First-principles data

When lanthanum yttrium oxide (space group P3m1) is calculated with HSE06, the theoretical band gap Eg is 5.54 eV.
When AlIn3Sb4 (space group P-43m) is calculated with WC (remark: doubtful: so small a gap may close between the k-points), the theoretical band gap Eg is 0.07 eV.
We ran HSEsol on AuSbO2 (space group P4mm) and found that its theoretical band gap Eg is 1.11 eV.
When GaAlAs2 (space group Cm) (-0.8% [100] uniaxial strain) is calculated with HSE06@PBE, the theoretical band gap Eg is 1.86 eV.